Within r2SCAN meta-GGA, the V_Pt[0] defect (site 1 of 3) in rhombohedral Pd3Pt5 [R-3m] (32-atom cell, Pd-rich) is found to have a formation energy of 1.1 eV.